TlLiMg3O4 (space group Cm) by r²SCAN -> computed smallest direct gap 3.281 eV